Simulation summary

clean NiAl(110) surface, ordered monolayer of the carboxylic acid C13H26O2 (R-COOH → RCOO* + ½ H2, R = dodecyl), Γ = 3.46 molecules nm⁻², 2/cell by r²SCAN+rVV10 on rev-vdW-DF2 geometries (remark: this kind of calculation missed its lab check; such changes were mostly too negative) -> work-function modification Δϕ due to the coating -1.71 eV
clean AlN(10-10), reaction PH3(g) → PH2* + H* (dissociative adsorption; PH2 goes to the Al atom and H to the N atom) at two bonded surface atoms (bare Al and bare N), 1.23 nm² cell by r²SCAN+rVV10 (remark: this method missed its lab check on barriers) -> ΔE‡ relative to the adsorbed reactants 0.85 eV, energy of the transition state with respect to the infinitely separated reactants -0.31 eV, energy barrier in the reverse direction 2.17 eV
bare Cu(111) slab, F atom (bonded to 3 Cu of the surface) of the adsorbed product of the step MoF6 → MoF5* + F*, θ = 1.14 nm⁻² by RPBE ΔSCF on r²SCAN+rVV10 geometries (remark: not checked against measurements; may be in another magnetic state; the product may have lower forms) -> ΔBE(F 1s) vs. F bonded to Mo in MoF₆(g) (adsorbate-free surface work function Φ added) -5.50 eV
amorphous SiO₂ with a surface OH density of 4.1 nm⁻², etch step (*O)Si(OH)3 + H2O(g) + NH3(g) → *OH + NH3(g) + Si(OH)4(g) (H2O breaking the last Si-O back bond, with NH3 as the proton's relay; once the site has reacted with 2 H2O), Si site with initial Si-O bond lengths of 1.60, 1.61, 1.63 and 1.64 Å, cleavage of the 1.63 Å bond, 1.45 nm² surface cell by HSE06-D3(BJ)//r²SCAN+rVV10 with a ωB97M-V cluster correction (remark: not checked against measurements; one patch of a glass that a learned potential made; one site of one small amorphous model; the reference surface relaxed to a lower form; the surface is metastable, as it has a lower form) -> E(slab with both reactants co-adsorbed) − E(slab) − ΣE(isolated molecules) -1.37 eV, net energy change from isolated reactants to isolated products 0.93 eV, ΔE (separated reactants → adsorbed products) -1.09 eV, E_des (both gaseous products together) 2.01 eV